| Crystal | Symmetry | System | Method | Remark | Result |
|---|---|---|---|---|---|
| VTaB$_4$ | P6/mmm | (11-20) surface, 4.6-Å-thick slab | optB88-vdW | - | E$_{vac}$ − E$_F$ 5.51 eV |
| K$_2$Mg$_2$AsBi | P4mm | point defect Cu$_{Mg}$, 1 out of 8 | LDA | doubtful: it includes the strain energy of another functional's geometry | substitution energy 1.74 eV |